GeBi2SeTe3, sheet; GGA-PBEsol; theoretical band gap: 0.53 eV
Cd2AsI, sheet; HSE06@PBE; electron affinity: 3.61 eV